Calculated properties

- zinc telluride (ZnTe) [F4̄3m], Si_Zn, neutral, Si relaxed off the site, like an interstitial beside a vacancy, 1e20 defects/cm³: PBEsol (partly with r2SCAN force constants) + T-matrix and Boltzmann transport (remark: the same calculation in r2SCAN missed its lab check) mean rate of pure mass-difference scattering of phonons by defects at 0.5 THz 0.0085 ns⁻¹, mean rate of pure mass-difference scattering of phonons by defects at 1 THz 0.22 ns⁻¹, mean rate of pure mass-difference scattering of phonons by defects at 1.5 THz 3.2 ns⁻¹, mean rate of pure mass-difference scattering of phonons by defects at 2 THz 8.4 ns⁻¹
- zinc-blende GeSi [F-43m], Fe on Si's site, ordered model, charge -2, 4 unpaired electrons, no free-carrier scattering, 1e20 defects/cm³: HSE06 (partly with r2SCAN force constants) + T-matrix and Boltzmann transport (remark: the same calculation in r2SCAN missed its lab check on dopants that give free carriers; leaves out scattering by the defect's spin or reorientation; the real, disordered material conducts heat much less well) mean rate of pure mass-difference scattering of phonons by defects at 0.5 THz 0.0014 ns⁻¹, mean rate of pure mass-difference scattering of phonons by defects at 1 THz 0.024 ns⁻¹, mean rate of pure mass-difference scattering of phonons by defects at 1.5 THz 0.15 ns⁻¹, mean rate of pure mass-difference scattering of phonons by defects at 2 THz 0.72 ns⁻¹, mean rate of pure mass-difference scattering of phonons by defects at 3 THz 8.8 ns⁻¹, mean rate of pure mass-difference scattering of phonons by defects at 4 THz 5.5 ns⁻¹
- beta-Ga2O3 [C2/m], S on O's site, threefold (two octahedral Ga neighbors) O site, charge +2, S relaxed off the site, no free-carrier scattering, 1e20 defects/cm³: HSE06 (partly with r2SCAN force constants) + T-matrix and Boltzmann transport (remark: the same calculation in r2SCAN missed its lab check on dopants that give free carriers) mean rate of pure mass-difference scattering of phonons by defects at 1.5 THz 0.021 ns⁻¹, mean rate of pure mass-difference scattering of phonons by defects at 2 THz 0.076 ns⁻¹, mean rate of pure mass-difference scattering of phonons by defects at 3 THz 0.31 ns⁻¹, mean rate of pure mass-difference scattering of phonons by defects at 4 THz 2.4 ns⁻¹, mean rate of pure mass-difference scattering of phonons by defects at 6 THz 13 ns⁻¹
- IGZO (ZnInGaO₄) [R3m], Cr_Zn, ordered model, charge +2, 2 unpaired electrons, no free-carrier scattering, 1e20 defects/cm³: HSE06 (partly with r2SCAN force constants) + T-matrix and Boltzmann transport (remark: the same calculation in r2SCAN missed its lab check on dopants that give free carriers; leaves out scattering by the defect's spin or reorientation; the real, disordered material conducts heat much less well) mean rate of pure mass-difference scattering of phonons by defects at 1.5 THz 0.021 ns⁻¹